r2SCAN predicts that interstitial H in amorphous In-Si-Zn oxide (In:Si:Zn = 3:1:2) (18 sampled sites that can trap electrons, Fermi level at the conduction band minimum) (remark: a learned potential made the glass; not checked against measurements) has a share of sites whose stable charge is +1 of 100 %.